Computed values

[HSE] Pd2P in P31m, neutral P monovacancy (site 2 of 2), supercell of 27 atoms, under phosphorus-rich conditions (remark: doubtful: it includes the strain energy of another functional's geometry): defect formation energy = -0.45 eV
[optB86b-vdW] Ge8S3Se5 in P1, neutral S on the Se site (site 3 of 4), 32-atom cell, chemical potentials of the pure elements (remark: doubtful: it includes the strain energy of another functional's geometry): defect formation energy = -0.32 eV
[SOGGA] La2TiIr3Si4 in P-4m2, neutral Ir monovacancy (5-fold site), 30-atom cell, chemical potentials of the pure elements (remark: doubtful: it includes the strain energy of another functional's geometry): defect formation energy = 2.46 eV
[r²SCAN] Rb2KOCl in Cmcm, neutral interstitial Li, 30-atom cell, chemical potentials of the pure elements: defect formation energy = 0.34 eV
[LDA] Hf5IrNi2 in Fmmm, neutral interstitial B, 32-atom cell, chemical potentials of the pure elements (remark: doubtful: it includes the strain energy of another functional's geometry): defect formation energy = -0.28 eV
[r²SCAN] BaGaGeH in P3m1, neutral H monovacancy, 36-atom cell, chemical potentials of the pure elements: defect formation energy = 0.65 eV
[PET-OMat-S (machine-learned potential)] MgLa2CoC in P4/mmm, neutral Co monovacancy, 30-atom cell, chemical potentials of the pure elements: defect formation energy = 3.09 eV
[MS1] Ru2Pt5AgAl7 in Cm, neutral Pt monovacancy (site 5 of 5), 45-atom cell, chemical potentials of the pure elements (remark: doubtful: it includes the strain energy of another functional's geometry): defect formation energy = 2.30 eV